Q: What does HSE06 give for a technetium dopant on a gallium site in zincblende gallium phosphide (charge -1, spin 1/2, about C3v symmetry, nucleus: Tc with 4 P at 2.29 to 2.33 Å, part of the defect and with the most spin) (remark: transition-metal guests' couplings missed their lab check; the orbital term is left out, and may be large)?
A: The isotropic ⁹⁹Tc hyperfine coupling a is -119 MHz and the technetium-99 anisotropic hyperfine coupling b (A∥ = a + 2b) is 106 MHz.

Q: What does PBEsol on HSE06 geometries give for Tc_Si in 4H-silicon carbide (4H polytype, charge 0, spin 1/2, on the quasi-cubic site of Si, about C1 symmetry, nucleus: Tc with 4 C at 1.97 to 2.04 Å, part of the defect and with the most spin) (remark: transition-metal guests' couplings missed their lab check; the orbital term is left out, and may be large)?
A: The isotropic ⁹⁹Tc hyperfine coupling a is -150 MHz and the technetium-99 anisotropic hyperfine coupling b (A∥ = a + 2b) is 93.8 MHz.